RPBE on r2SCAN geometries predicts that the point defect Ti_Os in Os (P63/mmc, No. 194) (remark: not checked against measurements) has an E_sol(Ti) vs. bulk Ti of -1.03 eV.
DFT (r2SCAN) gives an Ga atom dissolved interstitially in amorphous TiN (inserted into the largest voids, then relaxed, average over sites) (remark: not checked against measurements; a learned potential made the glass; an estimate, as the glass settled further at some sites; the glass settled further at some sites) an E_sol vs. bulk Ga of 1.50 eV.
r2SCAN+rVV10 on rescaled r2SCAN geometries gives C trapped at a vacancy of N in vanadium nitride (V2N) (P-31m, No. 162) (minimum-energy N site, C bound to 6 V, vacancy formation energy included, C source diamond, removed N relative to the element) (remark: not checked against measurements) an energy of solution ΔE_sol (ZPE not included) of 1.46 eV.
PBEsol on r2SCAN geometries predicts that the point defect La_Ti in titanium silicide (TiSi2) (Cmcm, No. 63) (chemical potentials bounded by the elemental phases or spontaneous vacancy formation, competing compounds not considered) (remark: not checked against measurements) has a defect formation energy of dissolved La, Ti-rich chemical potentials, bulk La reference of 3.35 eV and a defect formation energy of dissolved La, Si-rich chemical potentials, bulk La reference of 1.34 eV.
RPBE on r2SCAN geometries predicts that Sn on Al's site in AuAl2 (Fm-3m) (rich limits set by the pure elements or spontaneous vacancies, ignoring other compounds) (remark: not checked against measurements) has a defect formation energy of dissolved Sn, Au-rich chemical potentials, bulk Sn reference of 0.24 eV and a defect formation energy of dissolved Sn, Al-rich chemical potentials, bulk Sn reference of 0.86 eV.
DFT (r2SCAN) gives an Mo atom dissolved interstitially in amorphous WO3 (q = +6, midgap Fermi level, mean over the most stable site in each supercell) (remark: not checked against measurements; a learned potential made the glass; the glass settled further in some cells) an E_sol vs. bulk Mo of -7.79 eV and a dissolution energy with respect to a free Mo atom of -13.40 eV.
RPBE on rescaled r2SCAN geometries gives the point defect H_i in niobium nitride (Nb4N3) (I4/mmm, No. 139) (lowest-energy site, H coordinated by 6 Nb, relative to gas-phase H2) (remark: not checked against measurements) an energy of solution ΔE_sol (ZPE not included) of -0.41 eV and a ZPE-corrected solution energy (ZPE from r2SCAN) of -0.39 eV.
PBEsol on r2SCAN geometries gives the point defect Nb_Mo in molybdenum silicide (MoSi2) (I4/mmm, No. 139) (remark: not checked against measurements; may not be converged with the cell's size) a defect formation energy of dissolved Nb, chemical potentials fixed by bulk Nb and bulk Mo of 0.14 eV.
optB86b-vdW on r2SCAN geometries gives the point defect Na_Mo in molybdenum phosphide (MoP) (P-6m2, No. 187) (remark: not checked against measurements) a defect formation energy of dissolved Na, chemical potentials fixed by bulk Na and bulk Mo of 2.51 eV.
PBEsol on r2SCAN geometries gives the point defect Cr_i in zirconium carbide (ZrC) (Fm-3m, No. 225) (remark: not checked against measurements) an E_sol(Cr) vs. bulk Cr of 6.16 eV.
PBEsol on r2SCAN geometries gives the point defect Zn_Mo in intermetallic Mo3Al (Pm-3n, No. 223) (chemical potentials bounded by the elemental phases or spontaneous vacancy formation, competing compounds not considered) (remark: not checked against measurements) a defect formation energy of dissolved Zn, Mo-rich chemical potentials, bulk Zn reference of 1.65 eV and a defect formation energy of dissolved Zn, Al-rich chemical potentials, bulk Zn reference of 1.33 eV.
RPBE on r2SCAN geometries gives the point defect Sb_Al in intermetallic Ru2Al3 (I4/mmm, No. 139) (lowest-energy inequivalent site, rich limits bounded by the elemental phases or spontaneous vacancy formation, competing compounds not considered) (remark: not checked against measurements) a defect formation energy of dissolved Sb, Ru-rich chemical potentials, bulk Sb reference of 0.17 eV and a defect formation energy of dissolved Sb, Al-rich chemical potentials, bulk Sb reference of 1.29 eV.